{"compound": "tetragonal CoRu2Ga3", "space_group": "P4/mmm", "method": "r2SCAN meta-GGA", "average QTAIM atomic volume of Co [Å³]": 12.2, "average QTAIM atomic volume of Ru [Å³]": 16.1, "average QTAIM atomic volume of Ga [Å³]": 11.1}
{"compound": "tetragonal NbRhPtZn", "space_group": "I-4m2", "method": "r2SCAN meta-GGA", "average QTAIM atomic volume of Nb [Å³]": 12.5, "average QTAIM atomic volume of Rh [Å³]": 16.5, "average QTAIM atomic volume of Pt [Å³]": 19.1, "average QTAIM atomic volume of Zn [Å³]": 11.4}
{"compound": "CaP3", "space_group": "C2/m", "method": "r2SCAN meta-GGA", "average QTAIM atomic volume of Ca [Å³]": 13.9, "average QTAIM atomic volume of P [Å³]": 22.4}
{"compound": "rhombohedral YMg16Al12", "space_group": "R3m", "method": "r2SCAN meta-GGA", "average QTAIM atomic volume of Y [Å³]": 18.1, "average QTAIM atomic volume of Mg [Å³]": 8.5, "average QTAIM atomic volume of Al [Å³]": 35.4}
{"compound": "triclinic Rb2ZnCo3F12", "space_group": "P-1", "method": "r²SCAN+U", "average QTAIM atomic volume of Rb [Å³]": 30.0, "average QTAIM atomic volume of Zn [Å³]": 8.4, "average QTAIM atomic volume of Co [Å³]": 7.7, "average QTAIM atomic volume of F [Å³]": 14.8}
{"compound": "LaIr3Sn2", "space_group": "P6/mmm", "method": "r2SCAN meta-GGA", "average QTAIM atomic volume of La [Å³]": 21.8, "average QTAIM atomic volume of Ir [Å³]": 22.2, "average QTAIM atomic volume of Sn [Å³]": 16.2}
{"compound": "monoclinic Ba6IrGa", "space_group": "Pm", "method": "r2SCAN meta-GGA", "average QTAIM atomic volume of Ba [Å³]": 53.8, "average QTAIM atomic volume of Ir [Å³]": 37.9, "average QTAIM atomic volume of Ga [Å³]": 34.6}
{"compound": "tetragonal Ca4Pt", "space_group": "I4_1/amd", "method": "r2SCAN meta-GGA", "average QTAIM atomic volume of Ca [Å³]": 24.6, "average QTAIM atomic volume of Pt [Å³]": 62.5}
{"compound": "Ru2As3", "space_group": "C2/m", "method": "r2SCAN meta-GGA", "average QTAIM atomic volume of Ru [Å³]": 15.4, "average QTAIM atomic volume of As [Å³]": 17.2}
{"compound": "orthorhombic BaAgZnIn2", "space_group": "Imm2", "method": "r2SCAN meta-GGA", "average QTAIM atomic volume of Ba [Å³]": 28.4, "average QTAIM atomic volume of Ag [Å³]": 25.8, "average QTAIM atomic volume of Zn [Å³]": 21.3, "average QTAIM atomic volume of In [Å³]": 28.0}
{"compound": "orthorhombic Y3Au2In9", "space_group": "Immm", "method": "r2SCAN meta-GGA", "average QTAIM atomic volume of Y [Å³]": 18.5, "average QTAIM atomic volume of Au [Å³]": 25.7, "average QTAIM atomic volume of In [Å³]": 25.6}
{"compound": "orthorhombic SrCeCuSeS2", "space_group": "Cmcm", "method": "r2SCAN meta-GGA", "average QTAIM atomic volume of Sr [Å³]": 19.7, "average QTAIM atomic volume of Ce [Å³]": 20.2, "average QTAIM atomic volume of Cu [Å³]": 14.2, "average QTAIM atomic volume of Se [Å³]": 32.2, "average QTAIM atomic volume of S [Å³]": 31.3}
{"compound": "CaZnCo2F8", "space_group": "Cmmm", "method": "r²SCAN+U", "average QTAIM atomic volume of Ca [Å³]": 11.4, "average QTAIM atomic volume of Zn [Å³]": 8.7, "average QTAIM atomic volume of Co [Å³]": 9.6, "average QTAIM atomic volume of F [Å³]": 14.0}
{"compound": "orthorhombic Y3NiZn2", "space_group": "Pnma", "method": "r2SCAN meta-GGA", "average QTAIM atomic volume of Y [Å³]": 18.4, "average QTAIM atomic volume of Ni [Å³]": 22.1, "average QTAIM atomic volume of Zn [Å³]": 28.2}
{"compound": "KVO2(SO4)", "space_group": "P212121", "method": "r2SCAN meta-GGA", "average QTAIM atomic volume of K [Å³]": 20.1, "average QTAIM atomic volume of V [Å³]": 6.8, "average QTAIM atomic volume of S [Å³]": 3.6, "average QTAIM atomic volume of O [Å³]": 15.8}
{"compound": "monoclinic BaTe3O7", "space_group": "P2_1/c", "method": "r2SCAN meta-GGA", "average QTAIM atomic volume of Ba [Å³]": 25.0, "average QTAIM atomic volume of Te [Å³]": 18.1, "average QTAIM atomic volume of O [Å³]": 14.8}
{"compound": "triclinic C7H13ClN2O", "space_group": "P-1", "method": "r²SCAN+rVV10", "average QTAIM atomic volume of C [Å³]": 9.1, "average QTAIM atomic volume of H [Å³]": 5.5, "average QTAIM atomic volume of O [Å³]": 15.1, "average QTAIM atomic volume of N [Å³]": 12.5, "average QTAIM atomic volume of Cl [Å³]": 35.2}
{"compound": "tetragonal LaAu4Sn6", "space_group": "I-42m", "method": "r2SCAN meta-GGA", "average QTAIM atomic volume of La [Å³]": 24.1, "average QTAIM atomic volume of Au [Å³]": 27.0, "average QTAIM atomic volume of Sn [Å³]": 25.2}
{"compound": "Sb3NS3", "space_group": "P63/m", "method": "r²SCAN+rVV10", "average QTAIM atomic volume of Sb [Å³]": 22.3, "average QTAIM atomic volume of N [Å³]": 15.3, "average QTAIM atomic volume of S [Å³]": 28.1}
{"compound": "SrAg6In6", "space_group": "Immm", "method": "r2SCAN meta-GGA", "average QTAIM atomic volume of Sr [Å³]": 19.8, "average QTAIM atomic volume of Ag [Å³]": 20.2, "average QTAIM atomic volume of In [Å³]": 23.0}
{"compound": "NiGaO3", "space_group": "P-1", "method": "r²SCAN+U", "average QTAIM atomic volume of Ni [Å³]": 7.6, "average QTAIM atomic volume of Ga [Å³]": 7.1, "average QTAIM atomic volume of O [Å³]": 10.8}
{"compound": "monoclinic Sr3CuN2", "space_group": "C2/c", "method": "r2SCAN meta-GGA", "average QTAIM atomic volume of Sr [Å³]": 23.4, "average QTAIM atomic volume of Cu [Å³]": 21.6, "average QTAIM atomic volume of N [Å³]": 20.0}
{"compound": "orthorhombic Ba2Zn3", "space_group": "Cmcm", "method": "r2SCAN meta-GGA", "average QTAIM atomic volume of Ba [Å³]": 33.5, "average QTAIM atomic volume of Zn [Å³]": 30.4}
{"compound": "monoclinic Ca2In3Ga2", "space_group": "C2/m", "method": "r2SCAN meta-GGA", "average QTAIM atomic volume of Ca [Å³]": 15.1, "average QTAIM atomic volume of In [Å³]": 29.6, "average QTAIM atomic volume of Ga [Å³]": 26.1}